Calculations on substitutional Mg on the Ga site paired with substitutional Mg on the Ga site in hexagonal GaN (charge -1, spin 1/2, about Cs symmetry, nucleus: Ga with 4 N at 1.93 to 1.95 Å, 1.93 Å from the atom with the most spin, mean of 2 alike) with HSE06 hybrid DFT (remark: the isotropic part lacks core polarization) yield an isotropic ⁶⁹Ga hyperfine coupling a of -95.9 MHz and an axial ⁶⁹Ga hyperfine coupling b (A∥ = a + 2b) of -1.74 MHz.